According to r²SCAN, BiSn₂Au₈ [No. 12] has a colour CIELAB (L*) of 88, a colour CIELAB (a*) of 1, a colour CIELAB (b*) of 4 and a colour CIELAB (C*) of 4.
At the HSE06 level, SnCa₂ [No. 62] shows a calculated band gap of 0.39 eV. Measurements on it find a band gap of 0.9 eV (298 K, from conductivity slope or optical absorption edge, not stated which).
At the r²SCAN level, Ag₄Sr₂SbAs₃ [No. 115] shows a mean Bader charge (Sr) of 1.46 e, a mean Bader charge (Ag) of -0.12 e, a mean Bader charge (Sb) of -0.10 e and a mean Bader charge (As) of -0.78 e.
According to r²SCAN, NiCN2 [P63/mmc] has a hole mass (in the ab plane) of 3.1 m_e and a hole mass (along c) of 0.35 m_e.
According to r2SCAN+rVV10, the Mössbauer signal from 121Sb nuclei in HfLaSb [No. 139] has an isomer shift against InSb (Sb) of 1.82 mm/s, a quadrupole coupling (Sb) of -0.97 mm/s, a field gradient Vzz (Sb) of 2.21 ×10²¹ V/m² and a field gradient's asymmetry (Sb) of 0.00.
According to r²SCAN, Y2CuP [Amm2] has a reflectance (450 nm) of 36 %, a reflectance (550 nm) of 35 %, a reflectance (633 nm) of 43 % and a reflectance (650 nm) of 44 %.
At the r²SCAN level, Y₆SbS₅ [No. 12] shows a colour CIELAB (L*) of 65, a colour CIELAB (a*) of 26, a colour CIELAB (b*) of 30 and a colour CIELAB (C*) of 40.
According to r²SCAN, Sn₆Au₂Pt [No. 162] has a width of hyperbolic range of 0.00 eV and a mean interband ε2 from 800 to 2500 nm of 59.
According to r²SCAN, Sn₃Pd₂RhSc₂Y [No. 38] has a permittivity at 633 nm (ε1) of 13 and a permittivity at 633 nm (ε2) of 23.
At the r2SCAN+rVV10 level, SnCsI₂Cl [No. 8] shows a volume of 42.5 Å³/atom.
At the r2SCAN+U shifted to the HSE06 gap level, Mo₂VKO₈ [No. 15] shows a refractive index at 589 nm (nearly perpendicular to the bc plane) of 1.96, a refractive index at 589 nm (along b) of 2.04 and a refractive index at 589 nm (at 7° from c) of 2.07.
At the r²SCAN level, PdCaAs [No. 187] shows a daylight through a 10 nm film of 53 %, a width of hyperbolic range of 0.46 eV and a mean interband ε2 from 800 to 2500 nm of 8.0.
According to r²SCAN, SnInZn₄ [No. 216] has a unscreened plasma energy of free electrons of 10.58 eV, a lowest plasmon of 12.23 eV, a plasmonic quality −ε1/ε2 at 633 nm of 3.8, a sunlight absorbed by an opaque piece of 7 %, a daylight through a 10 nm film of 12 % and a mean interband ε2 from 800 to 2500 nm of 73.
According to r²SCAN, Cr₃NiS₆ [No. 148] has a plasma frequency of 1.99 eV, a rms Fermi velocity of 2.47 ×10⁵ m/s, a resistivity times mean free path of 33.0 ×10⁻¹⁶ Ω m², a lowest plasma frequency of 1.99 eV, a highest plasma frequency of 2.00 eV and a resistivity times mean free path along best axis of 31.7 ×10⁻¹⁶ Ω m².
According to r²SCAN, Ir₂Rh₄La₉ [No. 165] has an electrons per atom (filled shells, Ir 5d) of 8.0 and a band centre from the Fermi level (filled shells, Ir 5d) of -2.71 eV.
According to r²SCAN, Ga₃Na₄Ge₃O₁₂Br sodalite has an elastic constant (C11) of 75.2 GPa, an elastic constant (C12) of 47.2 GPa and an elastic constant (C44) of 26.4 GPa.